Task: estimate the GFN1-xTB (tight binding) result for beta-Si$_3$N$_4$ (uniaxial [0001] strain of -1%).
Answer: strain energy per atom 1.164 meV per atom and uniaxial tensile stress (negative in compression) -3.303 GPa

Task: estimate the DFT (PBEsol) result for a sheet of ZrS2 (+1.5% biaxial strain in its plane).
Answer: strain energy per atom 5.697 meV per atom and average in-plane stress (tensile positive) 1.717 N/m

Q: What does GFN1-xTB (tight binding) give for ordered Ge$_{0.75}$Si$_{0.25}$ [P$\bar{6}$m2] (uniaxial [0001] strain of -1%)?
A: The strain energy per atom is 0.887 meV per atom and the uniaxial tensile stress (negative in compression) is -1.199 GPa.

Q: What does PET-MAD-S 1.6 (machine-learned potential) give for VW [I41/amd] (-3% biaxial strain in the (001) plane)?
A: The strain energy per atom is 29.11 meV per atom and the mean biaxial stress (tension positive) is -11.16 GPa.